Computed values

formula, symmetry, case, method, result
Ti₂Fe₂Rh₂SiAl, P4̄m2, keeping the Ti₂Fe₂Rh₂GaAl lattice, AM05, DOS near E_F (about ±0.2 eV) 0.617 states/eV per atom; spin polarization ratio near the Fermi energy 48.96 %; maximum local spin moment 0.471 μ_B
TiBiO₃, Pm3̄m, -, TASK, DOS near E_F (about ±0.2 eV) 0.508 states/eV per atom